compound & symmetry & theory & result \\
\hline
orthorhombic intermetallic Pd6Cu2Al & Fmmm & r²SCAN & Pd 4d partial density of states at the Fermi level per eV per Pd atom 0.36; Cu 3d partial density of states at the Fermi level per eV per Cu atom 0.19; Al 3p partial density of states at the Fermi level per eV per Al atom 0.19 \\
orthorhombic sodium silicide NaSi6 & Cmcm & r²SCAN & Si 3p partial density of states at the Fermi level per eV per Si atom 0.17 \\
NiCu4Zn & C2/m & r²SCAN & Ni 3d partial density of states at the Fermi level per eV per Ni atom 0.74; Cu 3d partial density of states at the Fermi level per eV per Cu atom 0.11; Zn 3d partial density of states at the Fermi level per eV per Zn atom 0.008 \\
cubic iron hydride FeH3 & Pm-3m & r²SCAN & Fe 3d partial density of states at the Fermi level per eV per Fe atom 1.06; H 1s partial density of states at the Fermi level per eV per H atom 0.031 \\
monoclinic Bi3Se2S2 & C2/m & r2SCAN+rVV10 & Bi 6s partial density of states at the Fermi level per eV per Bi atom 0.006; Bi 6p partial density of states at the Fermi level per eV per Bi atom 0.66; Se 4p partial density of states at the Fermi level per eV per Se atom 0.097; S 3p partial density of states at the Fermi level per eV per S atom 0.091 \\
trigonal palladium gallium telluride Pd2GaTe3 & P-3m1 & r2SCAN+rVV10 & Pd 4d partial density of states at the Fermi level per eV per Pd atom 0.21; Ga 4s partial density of states at the Fermi level per eV per Ga atom 0.096; Ga 4p partial density of states at the Fermi level per eV per Ga atom 0.32; Te 5s partial density of states at the Fermi level per eV per Te atom 0.032; Te 5p partial density of states at the Fermi level per eV per Te atom 0.28 \\
La3Au5 & Fdd2 & r²SCAN & La 5d partial density of states at the Fermi level per eV per La atom 0.98; La 4f partial density of states at the Fermi level per eV per La atom 0.11; Au 5d partial density of states at the Fermi level per eV per Au atom 0.055 \\
orthorhombic intermetallic ZrRh3In2 & Cmmm & r²SCAN & Zr 4d partial density of states at the Fermi level per eV per Zr atom 0.39; Rh 4d partial density of states at the Fermi level per eV per Rh atom 0.58; In 5s partial density of states at the Fermi level per eV per In atom 0.035; In 5p partial density of states at the Fermi level per eV per In atom 0.26 \\
orthorhombic scandium oxide Sc4O & Cmce & r²SCAN & Sc 3d partial density of states at the Fermi level per eV per Sc atom 0.86; O 2p partial density of states at the Fermi level per eV per O atom 0.036 \\
Y6IrSn2 & P-62m & r²SCAN & Y 4d partial density of states at the Fermi level per eV per Y atom 0.85; Ir 5d partial density of states at the Fermi level per eV per Ir atom 0.44; Sn 5s partial density of states at the Fermi level per eV per Sn atom 0.018; Sn 5p partial density of states at the Fermi level per eV per Sn atom 0.22 \\
monoclinic La3SbAsO & P2_1/m & r2SCAN+rVV10 & La 5d partial density of states at the Fermi level per eV per La atom 0.60; La 4f partial density of states at the Fermi level per eV per La atom 0.052; Sb 5s partial density of states at the Fermi level per eV per Sb atom 0.002; Sb 5p partial density of states at the Fermi level per eV per Sb atom 0.074; As 4s partial density of states at the Fermi level per eV per As atom 0.008; As 4p partial density of states at the Fermi level per eV per As atom 0.047 \\
Hf4IrCu & P4/mmm & r²SCAN & Hf 5d partial density of states at the Fermi level per eV per Hf atom 0.42; Ir 5d partial density of states at the Fermi level per eV per Ir atom 0.43; Cu 3d partial density of states at the Fermi level per eV per Cu atom 0.083 \\